compound  system  functional  Ti–N bond length to the surface before the recoil [Å]  mean d_F-Ti to the surface prior to the kick [Å]  mean titanium-fluorine bond length within the group before the kick [Å]  net Bader charge on the group before the kick [e]  Bader charge on the kicked Ti atom before the kick [e]  mean Bader charge ⟨q_N⟩ of its bonding partners before the recoil [e]
initially bare TiN(100) surface with N replaced by 3 F (2.8 per nm²)  recoil ejection of TiF4 from the surface, kick along the outward normal to the group TiF4 as a whole with ligands that it shared with its neighbours, which has 1 Ti-N and 4 F-Ti bonds to the surface and whose Ti lies 0.20 Å below the highest atom, 0.71 nm² cell at 0 K  r²SCAN  1.95  2.08  1.97  -1.04  1.92  -1.82